DFT results

CmTc2O8 (P-3m1) was studied in DFT-HSE06, where its calculated single-spin-channel band gap equals 4.37 eV.

NaCuC₂ (No. 123) was studied in DFT-r2SCAN, where its dE_g/dP equals -119 meV/GPa, its calculated derivative of the band gap with respect to ln V equals 3.44 eV, its calculated slope of the minimum direct gap vs. ln(V/V_0) equals 2.17 eV and its bulk modulus −V(∂P/∂V) equals 28.8 GPa.

Within DFT-r2SCAN, MgAu₃ (No. 139) is found to have a perceptual lightness L* of 86, an a* coordinate in CIELAB color space of 4, a b* of 10 and a chroma C* of 11.

BaSrZnGe (No. 216) was studied in DFT-r2SCAN, where its imaginary part of the interband dielectric function at 3 eV equals 5.2 and its imaginary part of the interband dielectric function at 5 eV equals 6.4.